| crystal | case | method | mean Bader charge of Sr [e] | mean Bader charge of Zr [e] | mean Bader charge of O [e] |
|---|---|---|---|---|---|
| t-phase ZrO2 (P42/nmc) with 3.12% Sr (cation-site basis) and 1.56% compensating O vacancies (O-site basis) | lattice-matched to the polar phase's (111) plane under 0% biaxial strain, own minimum-energy orientation, cation disorder from a single Zr31SrO63 SQS | r2SCAN+rVV10 | 1.59 | 2.69 | -1.35 |